First-principles data

PBE+D3(BJ) run on monoclinic Ga5InTe5Se (space group Cm) finished: CBM effective mass = 0.16 m_0
PBE run on rhombohedral ordered CsCl0.5Br0.5 (space group R-3m) finished: CBM effective mass = 0.40 m_0
PBEsol run on cubic Co4MgCaS8 (space group F-43m) finished: CBM effective mass = 0.41 m_0
PBE run on monoclinic ordered ZnSn0.75Ge0.25O3 (space group Cm) finished: CBM effective mass = 0.29 m_0
PBEsol run on orthorhombic FeTeS (space group Pmn21) (remark: doubtful: the gap is so narrow that the bands may be inverted) finished: CBM effective mass = 1.40 m_0
LDA run on monoclinic ordered GeAs0.5P0.5 (space group Cm) (remark: doubtful: the gap is so narrow that the bands may be inverted) finished: CBM effective mass = 0.13 m_0
r²SCAN run on monoclinic Al6PSb5 (space group Pm) finished: CBM effective mass = 0.22 m_0
LDA run on Sr4Zr3SnO12 (space group P4/m) finished: CBM effective mass = 0.49 m_0